Computed values

crystal, space group, method, bare plasma frequency ω_pl [eV], Fermi-surface rms average of v_F [×10⁵ m/s], figure of merit ρ_0λ [×10⁻¹⁶ Ω m²], minimum plasma frequency [eV], plasma frequency along the direction where it is highest [eV], electrical resistivity times electron mean free path (ρ·λ) for transport along the best axis [×10⁻¹⁶ Ω m²]
Mg5Ga4Al, P4/mmm, DFT-r2SCAN, 8.99, 13.0, 8.34, 7.91, 9.49, 7.67
FeRh2Pt6, P42/mnm, DFT-r2SCAN, 5.13, 4.22, 8.83, 5.06, 5.27, 8.51
Sr2Y3Te6, C2/m, r²SCAN+rVV10, 2.51, 5.36, 42.9, 2.19, 2.68, 38.7
SrPd2F11, I4/mcm, DFT-r2SCAN, 0.72, 0.62, 63.6, 0.38, 0.85, 48.2
InP2S6, R3, r²SCAN+rVV10, 1.49, 1.88, 45.0, 0.65, 1.77, 32.7
La2Pd3Si, Pmm2, DFT-r2SCAN, 3.22, 4.07, 20.5, 3.08, 3.36, 17.5
Yb2AlSi2, P4/mbm, DFT-r2SCAN, 2.66, 2.47, 18.8, 2.62, 2.68, 18.1
Sr2Pd2Si, Fdd2, DFT-r2SCAN, 1.11, 3.37, 149, 0.80, 1.54, 93.0
HfRu5Al4, P4/mmm, DFT-r2SCAN, 5.68, 4.94, 9.14, 4.15, 6.31, 7.53
Zr2Pd4GaAl, P-3m1, DFT-r2SCAN, 4.55, 4.43, 11.7, 3.52, 4.99, 10.2
SmCrGe3, P63/mmc, DFT-r2SCAN, 2.19, 4.09, 44.9, 1.34, 2.52, 34.8
Cu2AuGa, I-4m2, DFT-r2SCAN, 8.03, 10.6, 8.31, 7.84, 8.12, 8.31
Au7GaGe2, Cmmm, DFT-r2SCAN, 4.70, 7.31, 17.3, 4.20, 5.51, 13.4
NbCrSi, P-62m, DFT-r2SCAN, 1.96, 2.17, 30.9, 1.81, 2.24, 24.9
Ti6NiZn5, Immm, DFT-r2SCAN, 1.55, 1.58, 36.5, 1.38, 1.70, 31.7
HfRuPtAl, I-4m2, DFT-r2SCAN, 4.94, 8.53, 17.2, 1.00, 8.45, 5.91